compound & symmetry & theory & modulus of rigidity (G) [GPa] & Young's modulus (Y) [GPa] \\
\hline
Cs2S & Fm-3m & r2SCAN & 6 & 16 \\
Cs$_8$TeSe$_3$ & Pm, no. 6 & r2SCAN & 5 & 13 \\
BeSiO$_3$ & R$\bar{3}$c, no. 167 & r2SCAN & 206 & 502 \\
CaSeO$_4$ (calcium selenate) & Cmcm, no. 63 & r2SCAN & 23 & 59 \\